LAK on r2SCAN geometries run on reduced-density amorphous InGaZnO4 (ρ = 4.75 g cm⁻³), Zn atom (bonded to 3 O at 1.84 to 2.00 Å), melt-quench model no. 8, without defects (remark: such values missed their lab check; a learned potential made the glass) finished: nuclear quadrupole coupling constant C_Q of ⁶⁷Zn = 50.8 MHz